We ran r2SCAN on TaMgNdBaO$_{6}$ in P2$_{1}$ (temperature: 600) and found that its c-axis lattice thermal conductivity at 600 K from the Boltzmann transport equation with r2SCAN is 1.98 W/(m K).